First-principles data

According to r2SCAN, BaAlH5 [Pna21] has a density of 3.43 g/cm³, an energy above competing phases of -42 meV/atom and a cohesive energy of 2.92 eV/atom.
At the r2SCAN level, Th2SbN2 [I4/mmm] shows a density of 8.94 g/cm³, an energy above competing phases of -28 meV/atom, a cohesive energy of 6.55 eV/atom and a states at Fermi level of 0.18 per eV per atom. Measurements on it find a density of 9.17 g/cm³ ((Na0.25Bi0.75)2O2Cl type, X-ray density).